Compound	Symmetry	System	Method	Remark	Result
(101) face of α-cristobalite (SiO₂) bearing 4.9 single silanols (≡Si–OH) per square nanometre	-	reaction O-H* + SiCl4 + NH3 → O-SiCl3* + NH3·HCl (first ligand exchange), simulation cell of area 1.63 nm²	RPBE//r2SCAN+rVV10	not checked against measurements	pre-reaction co-adsorption energy of both molecules, negative if bound -0.15 eV; reaction energy ΔE from non-interacting reactants to adsorbed products, desorption not included -0.63 eV
reaction HCl* → Cl* + H* on Ru/Si-terminated CsCl-type RuSi(110) precovered with 8.2 Cl per nm²	-	A = 0.97 nm²	r2SCAN+rVV10//rev-vdW-DF2	the same calculation in rev-vdW-DF2 missed its lab check on clean surfaces' barriers; the surface itself rearranges; the layer has a lower arrangement that the search missed; the layer rearranges into a higher form than its reference, and a lower one may exist; the search may have missed a lower arrangement of the layer	forward barrier Ea,fwd, referenced to the adsorbed reactant 0.67 eV
short-circuited TiN(111)/Hf₀.₅Zr₀.₅O₂(001)/TiN(111) capacitor with a polar Pca2_1 film and Ti-terminated electrodes	-	8 cation planes thick, ordered alloy, rock-salt TiN strained to fit the film, single domain, polarization counted from cubic fluorite, with Al in place of all the outermost cations and 1/2 O removed for each outermost cation at its top interface, polarized away from the top interface	PBEsol with a finer k-mesh on r2SCAN+rVV10 geometries	the same calculation in HSE06 missed its lab check; the film became distorted at an interface	conduction-band offset from the electrode Fermi level (P away from the interface) 1.37 eV; electron Schottky barrier height with polarization pointing toward the interface 0.28 eV; hole Schottky barrier height with polarization pointing away from the interface 2.65 eV; hole barrier height for polarization directed toward the interface 3.74 eV
Si(001)-2×1 surface without adsorbates	-	band of the antisymmetric deformation of SiH3 bonded to Ge (2 modes per cell) at the reacting site after the step SiH4(g) → SiH3* + H* (at neighbouring atoms of two dimers in one row (bare Si and bare Ge)), simulation cell of 2.4 nm²	r2SCAN+rVV10	not checked against measurements; the product may have lower forms	infrared intensity per cell for polarization perpendicular to the surface 1.6 km/mol
hexagonal La2O3	P-3m1	Sb on La's site, net spin 0 μB at charge 0 and 1 μB at charge -1	HSE06 hybrid DFT	one charge is never the lowest (negative U); from an extrapolated curve; such values missed their lab check	Franck–Condon shift dFC in charge state -1, from the geometry of charge state 0 1.85 eV; Huang-Rhys parameter for charge state -1, from the relaxed geometry of charge state 0 91
amorphous Ga2O3	-	Ga atom (bonded to 4 O at 1.82 to 1.89 Å) (the 2nd highest in coupling of 4 such), defect-free, quenched sample 8	r2SCAN with semicore states	such values missed their lab check; a learned potential made the glass; the sign means little, as η is near 1	gallium-71 quadrupolar coupling C_Q -19.9 MHz
monoclinic zirconia	-	substitutional Cl on the O site neighboring substitutional Ta on the Zr site, charge -1, spin 1/2, on the O site with 3 Zr at a mean 2.09 Å, about C1 symmetry, nucleus: Zr with 7 O at 2.07 to 2.30 Å, 3.39 Å from the atom with the most spin	r2SCAN on HSE06 geometries	hardly checked against measurements for such a metal; this charge is never the stable one; the isotropic part is numerically unsure by about 3 MHz; the isotropic part lacks core polarization; in a test radical the isotropic part was over 25% off the all-electron value	isotropic component of the ⁹¹Zr hyperfine tensor -5.53 MHz
HZO	Pc, no. 7	substitutional C on the O site neighboring substitutional W on the Hf site, polar orthorhombic phase, Hf and Zr in alternate (001) planes, charge +1, spin 1/2, on the O site with 2 Hf and 1 Zr at a mean 2.11 Å, about C1 symmetry, nucleus: W with 1 C at 1.85 Å and 6 O at 1.99 to 2.28 Å, part of the defect, 1.85 Å from the atom with the most spin	HSE06 hybrid DFT	this charge is never the stable one	atomic spin population (Voronoi partitioning) 0.195 electrons; local s-channel spin population (PAW-sphere projection) 0.010 electrons; p-orbital spin population in the atom's PAW sphere 0.001 electrons; d-projected spin magnetization within the atom's PAW sphere 0.194 electrons; atomic f spin population ρf (PAW sphere) 0.008 electrons
amorphous SiOₓ with x = 1.75 (modelled as Si40O70)	-	one He atom, at one cell's lowest site, centred 3.09 Å from the nearest atom of the undisturbed glass, closest contact He to O 3.10 Å, at rest	r2SCAN+rVV10	the glass is a bond-switching model	highest harmonic frequency of the guest (host atoms fixed) 100 cm^-1; 2nd largest harmonic wavenumber of the guest species with the host immobilized 70 cm^-1; 3rd highest harmonic vibrational wavenumber of the guest in the rigid glass 60 cm^-1
clean GaAs (110)	-	reaction AsH3(g) → AsH2* + H* (dissociative adsorption; AsH2 goes to the Ga atom and H to the As atom) at two top atoms that face each other across a trough (bare Ga and bare As), surface supercell of 1.35 nm²	r2SCAN+rVV10	-	bond distance of the new As-Ga bond in the product state 2.45 Å; bond distance of the new H-As bond in the product state 1.51 Å
silicon diffusion along the CSL heterointerface of Cu(111) and β-phase Si₃N₄(0001)	-	near-coincidence 9:1 cell, rotated through 0°, Si₃N₄ layer under -0.3% and -0.3% in-plane strain	r2SCAN meta-GGA	this method missed its lab check; an idealized interface; may depend on the cell's width	diffusion barrier of the Si interstitial or interstitialcy along [-101] 1.78 eV; diffusion barrier of the Si interstitial or interstitialcy along [1-21] 1.78 eV
N-incorporated SiO₂ on Si(001)	-	O atom (bonded to 2 Si at 1.59 to 1.60 Å with an angle of 168°; 4.0 Å from the defect's centre; 2.9 Å into the amorphous SiO2 from the interface) at a Si dangling bond (backed by three Si, a model of the Pb1 centre) with added F (charge 0; at the interface) in a stack	HSE06 ΔSCF	atoms' shifts narrowly missed their lab check; one small model of the interface	ΔBE(O 1s) vs. the interior mean of defect-free amorphous SiO₂ 0.16 eV
4H-silicon carbide	P6₃mc, no. 186	substitutional S on the C site neighboring substitutional vanadium on the Si site, global-minimum configuration found for each charge state	r2SCAN meta-GGA	not checked against measurements	charge-state transition level (+/2+) referenced to the VBM 0.75 eV; d(ET − EV)/dp, +2/+1 level 8 meV/GPa; pressure dependence of the (+2/+1) level depth below EC, d(EC − ET)/dP -6 meV/GPa
gallium antimonide	F-43m, no. 216	[110] compression with full transverse and shear relaxation	HSE06 on r2SCAN geometries	on a coarse k-mesh that may miss the band edges	Eg at the highest stress reached with r2SCAN 0.00 eV
unfunctionalized RuO₂(110)	-	ordered monolayer of the alcohol C12H26O (R-OH → RO* + H*, R = dodecyl, H* on a surface anion), Γ = 5.1 molecules nm⁻², 2/cell	BEEF-vdW on rev-vdW-DF2 geometries	this kind of calculation missed its lab check; r2SCAN+rVV10's magnetism here may be an artefact; such changes were mostly too negative; protons moved, so the layer isn't quite the equation's product; without spin, though the layer may be magnetic	Φ_coated − Φ_uncoated -1.33 eV
monoclinic hafnium oxide	-	substitutional Nb on the Hf site neighboring an O vacancy, charge -3, spin 1, on the O site with 3 Hf at a mean 2.08 Å, about C1 symmetry, nucleus: Nb with 4 O at 2.10 to 2.24 Å and 1 Hf at 2.78 Å, part of the defect and with the most spin	r2SCAN on HSE06 geometries	not checked against measurements; the ground state is unsure	⁹³Nb quadrupolar coupling constant (CQ) -77.6 MHz
HfSiO4	I41/amd	Al on Si's site next to F on O's site, charge +1, spin 1/2, about C1 symmetry, nucleus: Al with 3 O at 1.68 to 1.79 Å and 1 F at 1.73 Å, part of the defect, 1.79 Å from the atom with the most spin	HSE06 hybrid DFT	-	²⁷Al CQ -21.1 MHz; ηQ 0.36; atomic spin population (Voronoi partitioning) -0.003 electrons; local s-channel spin population (PAW-sphere projection) -0.003 electrons; p-orbital spin population in the atom's PAW sphere -0.005 electrons; d-projected spin magnetization within the atom's PAW sphere 0.001 electrons
unfunctionalized GaN(10-10)	-	ordered monolayer of the amine C10H6F17N (R-NH2 → RNH2*, R = 1H,1H,2H,2H-perfluorodecyl), Γ = 2.03 molecules nm⁻², 1/cell	rev-vdW-DF2	this kind of calculation missed its lab check; such changes were mostly too negative; protons moved, so the layer isn't quite the equation's product	WF shift vs. uncoated substrate (flat-band vacuum-level step) -0.32 eV
amorphous form of InGaZnO₄	-	O atom (bonded to 2 Ga and 1 Zn; 3.26 Å from the defect) at an O vacancy holding one H (charge -1; as H on metal; the missing O was bonded to 1 Ga and 3 Zn; nearest metals Zn at 1.6 Å, Zn at 1.8 Å, Ga at 1.9 Å, Zn at 2.0 Å and In at 3.4 Å)	r2SCAN meta-GGA	such values missed their lab check; a learned potential made the glass; metals trap two of the electrons, and in HSE06 such forms are almost never as stable as charge +1	C_Q (e²qQ/h) of ¹⁷O 4.38 MHz; asymmetry parameter η of the electric field gradient tensor 0.65
zinc-blende SiGe	F-43m, no. 216	substitutional B on the Ge site neighboring a Ge vacancy, alloy with ordered site occupancy, spin-only moment 1 μ_B at charge state 0, 0 μ_B at charge state -1	r2SCAN meta-GGA	the same atoms are lower as another defect; the spin is unsure; a lower electronic state was found; such values missed their lab check	energy of the effective phonon mode at charge 0, 1D configuration coordinate for the 0/-1 transition 14 meV; Franck–Condon shift dFC in charge state -1, from the geometry of charge state 0 0.21 eV; Huang-Rhys parameter for charge state -1, from the relaxed geometry of charge state 0 20; energy of the effective phonon mode at charge -1, 1D configuration coordinate for the 0/-1 transition 10 meV; photoluminescence linewidth at 0 K for recombination of a conduction-band electron with the defect in charge state 0 0.09 eV
fluorinated bixbyite In2O3(111), with 3.4 F per nm²	-	ligand transfer F* + Hacac → acac* + HF, which hands acac to a top In atom (originally bonded to 3 O and 3 F), 1.78 nm² cell	ωB97M-V//r2SCAN+rVV10	not checked against measurements; the ligand ends on another atom	ΔE_rxn (separated reactants → separated products) -0.36 eV
bare (110)-oriented tantalum surface	-	surface Ta atom (bonded to 10 Ta, and to C and O of the adsorbate; level with the adsorbate-free surface's top heavy atom; one of 4 alike) beside the adsorbed product of the step Ru(dmbd)(CO)3 → Ru(dmbd)(CO)2* + CO* (dmbd = 2,3-dimethylbutadiene), surface concentration Γ = 0.81 nm⁻²	r2SCAN+rVV10	the product may have lower forms	shortest Ta-Ta bond distance 2.81 Å; largest bonded Ta–Ta distance 3.34 Å; surface–adsorbate Ta–C bond length 2.20 Å; surface–adsorbate Ta–O bond length 2.29 Å
thermal ALD of ScSi on Sc/Si-terminated ScSi(010) (axes c < a < b) from Sc(Me-amd)3, then Si3H8	-	doses: 10 Pa for 2 s then 100 Pa for 10 s, with 5 s purges, Me-amd: N,N'-dimethylacetamidinate	a mean-field microkinetic model on r2SCAN+rVV10//rev-vdW-DF2 (worse than guessing on published processes)	this model missed its lab check; the model has no silicide that is richer in Si; the model has no sink for the precursor's carbon, so any that stays limits growth; no growth of ScSi, with solid SiC favoured; that may be false, as this functional puts deposition too far uphill	net areal density of Sc atoms added per cycle at 100 °C 0.00 atoms/nm²; net areal density of Sc atoms added per cycle at 200 °C 0.00 atoms/nm²; net areal density of Sc atoms added per cycle at 300 °C 0.00 atoms/nm²; net areal density of Sc atoms added per cycle at 400 °C 0.0051 atoms/nm²
ScF3(100) at its sixfold site	-	ligand transfer F* + SiCl2(CH3)2 → Cl* + SiFCl(CH3)2, which hands Cl to a top Sc atom (originally bonded to 6 F), 1.62 nm² cell	rev-vdW-DF2//r2SCAN+rVV10	not checked against measurements; other bonds change too	ΔE_rxn (separated reactants → separated products) -0.22 eV; final-state energy before desorption, relative to the separated reactants -1.04 eV; E_des of the gaseous product 0.82 eV